{"compound": "Hf₂Au", "space_group": "I4/mmm, no. 139", "system": "Nb_Hf center, 25% Nb substitution", "method": "GGA-PBEsol", "DOS within ~0.4 eV of EF [states/eV per atom]": 0.805}
{"compound": "MnZn(110) surface", "space_group": "Pm3̄m, no. 221", "system": "8.3 Å thick film", "method": "GGA-PBE", "theoretical electronic band gap [eV]": 0.0}
{"compound": "ScInAl₂N₄", "space_group": "I4̄, no. 82", "method": "r2SCAN meta-GGA", "lattice parameter a [angstrom]": 4.698, "cell parameter along the c axis [angstrom]": 9.068}
{"compound": "Y2AgAuTi4O12", "space_group": "Pm", "method": "GGA-PBEsol", "E_form [eV/atom]": -2.7}
{"compound": "AlP", "space_group": "Imm2, no. 44", "system": "Si_P center, (110)-oriented, in-plane biaxial strain of -1%, 1 of 16 sites doped", "method": "revPBE", "theoretical max. energy gap near EF [eV]": 1.178, "theoretical energy gap between occupied and unoccupied states [eV]": 0.000, "measured": "undoped AlP (zincblende, F-43m): band gap = 2.42 eV (300 K, indirect)"}
{"compound": "Na₂HgO₂", "system": "(110) surface slab, thickness ~7 Å, Ca replacing the outermost Hg atoms", "method": "GGA-PBE", "CBM depth below vacuum [eV]": 1.8}
{"compound": "Sn₂S₃Se", "space_group": "Pm, no. 6", "system": "two-dimensional structure, layer count 3", "method": "DFT-LDA", "hole eff. mass (directional harmonic avg.) [m₀]": 0.501}
{"compound": "TiCoSi(100) surface", "space_group": "Pnma, no. 62", "system": "12.1 Å thick film", "method": "DFT-LDA", "DOS within ~0.2 eV of EF [states/eV per atom]": 0.891}
{"compound": "Al₄Zr₂C₅", "space_group": "R3̄m, no. 166", "method": "GGA-PBEsol", "DOS within ~0.4 eV of EF [states/eV per atom]": 0.162}
{"compound": "Bi₇Sb", "space_group": "Pm, no. 6", "system": "pair arrangement: intermediate", "method": "r2SCAN meta-GGA", "remark": "doubtful: the cell, or its vacuum, may be too small for this result", "defect–defect interaction energy (negative if attractive) [eV]": -0.004}
{"compound": "GaAl₂B₂N₅", "space_group": "Cm, no. 8", "system": "Mg_Al center (site 1 of 2), 25% Mg substitution", "method": "WC", "remark": "doubtful", "net magnetic moment of the simulation cell (spin only) [μB]": 0.340, "maximum site-projected spin moment [μB]": 0.052}
{"compound": "PbSiGeSn", "space_group": "Pmm2, no. 25", "method": "revTPSS", "DOS within ~0.4 eV of EF [states/eV per atom]": 0.083}